Computed values

Task: estimate the r2SCAN, corrected for spin-orbit coupling result for orthorhombic Gd4GaSbS9 (space group Aea2, orthorhombic).
Answer: ΔEf -1.78 eV atom⁻¹

Task: estimate the optB88-vdW result for spinel ferrous chromite.
Answer: isotropic modulus of rigidity 59.9 GPa, isotropic Young's modulus 162 GPa, polycrystalline Poisson's ratio ν 0.353, elastic tensor component C11 243 GPa, elastic tensor component C12 155 GPa and elastic tensor component C13 155 GPa
In experiments on it, the shear modulus is 104.9 GPa (chromite, spinel, single crystal, 298 K), the C11 is 322 GPa (chromite, spinel, single crystal, 298 K) and the C12 is 144 GPa (chromite, spinel, single crystal, 298 K).

Q: What does r2SCAN+D3 give for skutterudite cobalt triantimonide?
A: The a-axis length is 9.003 Å.
Experimentally, it has a = 9.034 Å (skutterudite, 298 K).

Q: What does DFT-PBEsol give for monoclinic dipotassium trimolybdate (space group C2/c, monoclinic)?
A: The total (electronic + ionic) dielectric constant is 9.7.
In experiments on it, the static permittivity is 5.6 (ceramic, microwave, sintered at 520 C).